Computed values

compound  symmetry  system  theory  remark  ionization potential [eV]
ReAg2Cl6  R-3  sheet, 2 layers  DFT-LDA  -  6.27
LuY₂LaO₆  P3m1, No. 156  (112̄0) surface, 5.5 Å film  r2SCAN meta-GGA  -  4.16
wurtzite SiGe  P6₃mc, No. 186  (101̄0) surface, 16.9 Å film, hydrogen-capped  DFT (PBE)  -  4.28
sodium zinc antimonide  -  thin film exposing the (100) face, about 9 Å thick, with Mg for the outermost Zn  DFT-LDA  -  3.67
Ge₃H  -  ultrathin sheet, with Br for the outermost H  WC  -  5.40
Bi₆Te₆SeS₂  -  ultrathin sheet  DFT (PBEsol)  -  5.43
zincblende tantalum monocarbide  -  (1 1 0) surface, 6.8 Å film  r2SCAN+SOC  -  4.32
InGaSe2  R3m  sheet, 3 layers  r2SCAN+rVV10  doubtful  5.33
hafnium germanate  Cmmm, No. 65  (0 1 0) surface, 6.7 Å film  HSE06@PBE  -  8.82
1T-hafnium diselenide  P3̄m1, No. 164  ultrathin sheet, 4 layers  PBE+D3(BJ)  -  5.44
Ga2AlNP2  -  (010) film, about 7 Å thick (on the ordered crystal's own axes)  HSE06@PBE  -  6.05
LiBr  -  (001) film, about 14 Å thick, with Na for the outermost Li  DFT (PBEsol)  -  6.10
chalcopyrite SnMgP₂  -  (1 1 0) surface, 6.3 Å film  DFT (PBE)  -  5.33
PtCs₂H₃F₃  Fmm2, No. 42  (1 1 0) surface, 12.4 Å film  DFT-LDA  -  5.59
AlGa₃InP₅  R3m, No. 160  (112̄0) surface, 7.8 Å film  DFT (PBEsol)  -  5.45
alpha-cadmium sulphate  -  (1 0 0) surface, 6.5 Å film  DFT-LDA  -  7.93